With PBEsol, we obtain for Y-substituted wurtzite Al0.67Sc0.33N (12.5% cation-site substitution) (unstressed single-domain crystal, disorder represented by a single Al26Sc16Y6N48 quasirandom cell) (remark: not checked against measurements) a piezoelectric coefficient e33 of 3.03 C/m2, a piezoelectric coefficient e31 of -0.83 C/m2, a piezoelectric coefficient e15 of -0.24 C/m2 and an e31,f of -3.25 C/m2.

With DD-r²SCAN, we obtain for hydrogen at an interstitial site complexed with silicon on the yttrium site in C-type Y2O3 (ground-state configuration in each charge state) (remark: not checked against measurements) a lowest diagonal component of the elastic dipole tensor in its principal axes, for charge state +2 and a Fermi level at the valence band edge (positive if it swells the crystal) of -12.2 eV, an intermediate principal component of the defect elastic dipole in charge state +2, Fermi energy at the valence-band maximum, positive for a defect that expands the host of -9.5 eV and a largest elastic dipole eigenvalue at charge +2, Fermi energy at the valence-band maximum (positive if the lattice expands) of -6.1 eV.

Calculations on GaN in P63mc, No. 186 (wurtzite-type, compressed along [0001] with transverse and shear stresses relaxed to zero) with PBEsol yield a true compressive stress at 12% compression of 30.9 GPa, a true compressive stress at 12.8% compression of 30.9 GPa, a true compressive stress at 14% compression of 30.7 GPa and a true compressive stress at 16% compression of 25.5 GPa.

With HSE06 on r²SCAN+rVV10 geometries, we obtain for an unsupported 8-cation-layer (011) slab cleaved from ferroelectric o-HfO2 (Pca21) (bulk P ∥ c, 1 × [substitutional N_O on the +P face, H⁺(ads) on the −P face] per 37 Å² cell) (remark: not checked against measurements; sensitive to the arrangement of H; the k-mesh can miss a band edge) an ionization energy at the positive polar face of 6.53 eV, an IE of the P⁻ face of 6.18 eV, an electron affinity (positive polarization face) of 1.66 eV, an EA of the negatively polarized surface of 1.31 eV and a calculated band gap (counting any surface states) of 4.9 eV.

Calculations on the gas-phase reaction SiI(CH3)3 → Si(CH2)(CH3)2 + HI with RPBE//ωB97M-V (remark: the same calculation in ωB97M-V missed its lab check on main-group barriers; the saddle lies below the separated products) yield a transition-state enthalpy relative to reactants at 298 K, one step of 252.7 kJ mol⁻¹.

Calculations on NH3 binding to [Pd(NH3)(H2O)3]²⁺ in water (giving [Pd(NH3)2(H2O)2]²⁺ + H2O) with ωB97M-V/C-PCM//B3LYP-D4 with no outer waters (remark: the same calculation in ωB97M-V/SMD missed its lab check) yield a base-10 logarithm of the binding constant K at 25 °C of 14.0.

Calculations on gaseous CF3CF2CFOCFCF2 with ωB97M-V//ωB97X-D3(BJ) (remark: not checked against measurements) yield an adiabatic electron affinity Eea of 2.46 eV.

Calculations on an O atom (bonded to 2 In and 1 Zn; to 2 In, 1 Ga and 1 Zn without the defect; 1.68 Å from the defect) at an O vacancy holding one H (charge +1; as H on metal; the missing O was bonded to 3 In and 1 Zn; nearest metals In at 2.0 Å, In at 2.2 Å, Zn at 2.2 Å, In at 2.7 Å and In at 3.5 Å) in non-crystalline In–Ga–Zn oxide with [In]:[Ga]:[Zn] = 5:1:3 with r²SCAN (remark: not checked against measurements; a learned potential made the glass; without the cell's charged background, about 0.2 eV higher per unit of positive charge; with the core hole its sign may differ) yield an initial-state O 1s binding energy relative to the average for oxygen in the defect-free film of 0.13 eV and an initial-state oxygen 1s core-electron binding energy minus that of the same atom without the defect of 0.16 eV.